Formula & Space group & System & Theory & Result \\
\hline
In6Te7 & P21/m & at 4 GPa & PBEsol & lattice constant a 9.631 Å; lattice constant b 4.219 Å; lattice constant c 17.89 Å; density 7.361 g/cm³; mean distance to the nearest neighbour 2.892 Å; shortest distance from In to its first shell of neighbours 2.837 Å \\
orthorhombic V₂Cu₂Al₃Ge₅ & Cmcm & - & PBE & lattice constant a 5.374 Å; lattice constant b 12.95 Å; lattice constant c 11.12 Å \\